Simulation summary

orthorhombic TaTi3Si4 (tantalum titanium silicide) [Pmmm]
functional: GGA-PBE
longest Ti–X distance (X = first-shell neighbor): 2.926 Å

orthorhombic Ti-Ta-Nb-Al compound Ti4TaNb2Al9 [Pmmm]
functional: DFT-LDA
longest Ti–X distance (X = first-shell neighbor): 2.820 Å

orthorhombic Ba2TiPbO6 (barium titanium lead oxide) [Amm2], +1.5% isotropic strain within the (001) plane
functional: r²SCAN
longest Ti–X distance (X = first-shell neighbor): 1.953 Å
ε_zz (z normal to the (001) plane): -1.028 %

monoclinic TiSiO4 (titanium orthosilicate) [C2], +0.5% isotropic strain within the (100) plane
functional: GGA-PBE
longest Ti–X distance (X = first-shell neighbor): 1.821 Å

monoclinic Pb3Ti2SnO9 (lead titanium tin oxide) [Pm], +1% isotropic strain within the (001) plane
functional: GGA-PBEsol
longest Ti–X distance (X = first-shell neighbor): 2.255 Å
ε_zz (z normal to the (001) plane): -0.732 %

monoclinic ordered Zr0.25Ti0.75Si [Pm], at a pressure of 2 GPa
functional: r²SCAN
longest Ti–X distance (X = first-shell neighbor): 2.836 Å
dilatation ΔV/V: -1.279 %

orthorhombic TiGeSi [Fdd2]
functional: GGA-PBE
longest Ti–X distance (X = first-shell neighbor): 2.850 Å

orthorhombic Ti-Ta compound TiTa [Cmmm]
functional: GGA-PBEsol
longest Ti–X distance (X = first-shell neighbor): 2.807 Å

orthorhombic Zr-Ti-Zn-Sn compound ZrTi2Zn2Sn2 [Fmmm], -3% isotropic strain within the (010) plane
functional: GGA-PBE
longest Ti–X distance (X = first-shell neighbor): 2.818 Å
ε_zz (z normal to the (010) plane): 1.437 %

orthorhombic Ti8CN7 [Cmmm], +1% isotropic strain within the (001) plane
functional: r²SCAN
longest Ti–X distance (X = first-shell neighbor): 2.171 Å
ε_zz (z normal to the (001) plane): -0.417 %

orthorhombic TiTaC (titanium tantalum carbide) [Imma], +0.75% isotropic strain within the (001) plane
functional: GGA-PBEsol
longest Ti–X distance (X = first-shell neighbor): 2.133 Å
ε_zz (z normal to the (001) plane): -1.458 %

ZrTi3Si3Ge [Pm], +2.4% biaxial strain in the (001) plane
functional: r²SCAN
longest Ti–X distance (X = first-shell neighbor): 2.949 Å
ε_zz (z normal to the (001) plane): -1.991 %

C54 titanium disilicide, -1% isotropic strain within the (001) plane
functional: DFT-LDA
longest Ti–X distance (X = first-shell neighbor): 2.708 Å
ε_zz (z normal to the (001) plane): 0.286 %

Al2TiO5 [Cmc21]
functional: GGA-PBEsol
longest Ti–X distance (X = first-shell neighbor): 2.148 Å

orthorhombic HfW2TiO8 (hafnium tungsten titanium oxide) [Cmm2], +0.75% isotropic strain within the (001) plane
functional: GGA-PBE
longest Ti–X distance (X = first-shell neighbor): 2.151 Å
ε_zz (z normal to the (001) plane): -0.785 %

monoclinic HfTi2N3 (hafnium titanium nitride) [C2/m], +1.5% isotropic strain within the (001) plane
functional: GGA-PBEsol
longest Ti–X distance (X = first-shell neighbor): 2.271 Å
ε_zz (z normal to the (001) plane): -0.952 %